DFT results

Within r2SCAN, Sc2Pt2SbAs (Pm, monoclinic) is found to have a pressure coefficient of the band gap dE_g/dP of 52.1 meV/GPa, a computed band gap volume deformation potential of -6.54 eV, a computed aV (lowest direct gap) of -6.54 eV and a bulk modulus (K) of 126 GPa. Within r2SCAN, Y4RuSn (C2/c, monoclinic) is found to have a N_4d(EF) of Y in states/(eV·Y atom) of 0.82, a N_4d(EF) of Ru in states/(eV·Ru atom) of 0.23, a N_5s(EF) of Sn in states/(eV·Sn atom) of 0.024 and a N_5p(EF) of Sn in states/(eV·Sn atom) of 0.26.